Compound; Space group; Case; Method; Remark; Surface energy σ [J/m^2]
Nb2Pt; I4/mcm; (101) surface, 10.0 Å film; r2SCAN+D3(BJ)-ATM+SOC; doubtful: it includes the strain energy of another functional's geometry; 2.76